Compound, System, Functional, Remark, per-cell infrared absorption intensity for light polarized normal to the surface [km/mol]
"hydroxylated α-cristobalite SiO2(101) (single silanols, 4.9 OH/nm²)", "band of the bend of OH bonded to Si (the higher in wavenumber of 2 such; one mode per cell) at the reacting site after the step O-SiH2I* + H2O → O-SiH2(OH)* + HI (earlier: SiH2I2 binds at O-H and loses I as HI), 1.6 nm² surface cell", DFT (PBEsol), not checked against measurements; the product may have lower forms, 4.0